Cs2CuRbS2 [C2/c] | r2SCAN+rVV10 | theoretical density: 3.64 g/cc | formation energy ΔEcp relative to the most competing phases: 0 meV atom⁻¹ | cohesive energy per atom: 3.20 eV per atom
GePtZn [P4/nmm] | DFT-r2SCAN | theoretical density: 10.49 g/cc | formation energy ΔEcp relative to the most competing phases: 82 meV atom⁻¹ | cohesive energy per atom: 4.01 eV per atom | D(EF): 0.44 per eV per atom
AuTaTi2 [P4/mmm] | DFT-r2SCAN | theoretical density: 11.52 g/cc | D(EF): 0.941 per eV per atom
In2LiTcTi2 [P4/mmm] | DFT-r2SCAN | theoretical density: 6.87 g/cc | formation energy ΔEcp relative to the most competing phases: 35 meV atom⁻¹ | cohesive energy per atom: 4.07 eV per atom | D(EF): 0.53 per eV per atom
Al6B19N5O30 [Cm] | DFT-r2SCAN | theoretical density: 3.29 g/cc | formation energy ΔEcp relative to the most competing phases: 42 meV atom⁻¹ | cohesive energy per atom: 6.66 eV per atom
Bi2O6Sr [P-31m] | rev-vdW-DF2 | theoretical density: 6.84 g/cc | formation energy ΔEcp relative to the most competing phases: 33 meV atom⁻¹
H2LuNa3O8Si2 [C2/c] | DFT-r2SCAN | theoretical density: 3.85 g/cc | formation energy ΔEcp relative to the most competing phases: 26 meV atom⁻¹ | cohesive energy per atom: 5.30 eV per atom
MgZn2-type Al2Ca | DFT-r2SCAN | theoretical density: 2.45 g/cc | formation energy ΔEcp relative to the most competing phases: 17 meV atom⁻¹ | cohesive energy per atom: 3.43 eV per atom | D(EF): 0.44 per eV per atom [lab value: Al2Ca (Fd-3m): density = 2.405 g/cm³ (X-ray density)]